First-principles data

compound	symmetry	method	remark	result
Al3InP2As2	#25	DFT-HSE06	-	computed band gap 2.03 eV
MoWTa2N4	#156	DFT-HSE06	doubtful: it includes the strain energy of another functional's geometry	formation energy -0.66 eV per atom